First-principles data

HSE06 run on NaGaIn2Br6 [R-3] finished: calculated band gap = 2.32 eV